Simulation summary

Compound & Space group & Functional & Energy of formation [eV per atom] \\
\hline
AlCa8CdZn6 & Cmmm, orthorhombic & r²SCAN & -0.2 \\